Computed values

CaPt4Si2 (space group P42/mnm) by OFR2 → density of states within about 0.4 eV of the Fermi level 0.421 states/eV per atom
Zr2Fe8Si3Ge (space group Amm2) by HISS → density of states within about 0.4 eV of the Fermi level 0.286 states/eV per atom, spin polarisation near the Fermi level -25.54 %, largest spin moment on one atom 3.179 μB
Y4Ir4Ga (space group C2/m) by DFT-LDA → density of states within about 0.4 eV of the Fermi level 0.586 states/eV per atom
Be2Ru (space group P63/mmc) by LAK → density of states within about 0.4 eV of the Fermi level 0.600 states/eV per atom
Nb5Ru3 (space group P4/mmm), neutral Ru vacancy (site 1 of 2), 32-atom cell by r²SCAN+rVV10 → density of states within about 0.4 eV of the Fermi level 1.052 states/eV per atom
Ca2AuCu (space group P4/mmm), neutral Au vacancy, 32-atom cell by r2SCAN meta-GGA → density of states within about 0.4 eV of the Fermi level 0.633 states/eV per atom
CMoNTi (space group P3), neutral N vacancy, 36-atom host supercell by HSE03 → density of states within about 0.4 eV of the Fermi level 0.313 states/eV per atom
C3Nb4TaV (space group P3m1), neutral native Ta interstitial, 36-atom host supercell by AM05 → density of states within about 0.4 eV of the Fermi level 0.551 states/eV per atom
CoV3 (space group Pm-3n), substitutional Zn impurity at the vanadium site, 1 out of 24 by r2SCAN meta-GGA → density of states within about 0.4 eV of the Fermi level 0.874 states/eV per atom
AlCu2Zr5 (space group C2/m), substitutional Si impurity at the Al site, 1 out of 4 by r2SCAN meta-GGA → density of states within about 0.4 eV of the Fermi level 0.808 states/eV per atom
Ca5Ir3O12 (space group P-62m), substitutional Pb impurity at the Ca site (6-fold site), 1 out of 10 by vdW-DF2 → density of states within about 0.4 eV of the Fermi level 0.512 states/eV per atom
Hf5TiNi4Zn2 (space group I4/mmm) by r2SCAN meta-GGA → density of states within about 0.4 eV of the Fermi level 0.977 states/eV per atom